DFT results

According to r2SCAN meta-GGA, the (100) surface of TaW (C2/m) (11.2 Å film) has a DOS near EF (about ±0.2 eV) of 0.881 states/eV per atom.
At the GGA-PBEsol level, the (11-20) facet of trigonal NbWC (niobium tungsten carbide) (#156) (7.7 Å slab) shows a DOS near EF (about ±0.2 eV) of 0.754 states/eV per atom.
According to GGA-PBEsol, orthorhombic intermetallic Co3Pd (#47) has a DOS near EF (about ±0.2 eV) of 1.017 states/eV per atom, a spin polarization P close to the Fermi level of -72.07 % and a maximum local spin moment of 1.807 μB.
According to GGA-PBE, orthorhombic CoNiB2 (cobalt nickel boride) (#38) has a DOS near EF (about ±0.2 eV) of 0.528 states/eV per atom, a Fermi velocity averaged over the Fermi surface of 3.220 10⁵ m/s, a G_Hill of 130.4 GPa, a Young's modulus E in the Hill approximation of 338.4 GPa, a VRH Poisson's ratio of 0.297 and an aggregate compressional wave velocity VP of 7.878 km s⁻¹.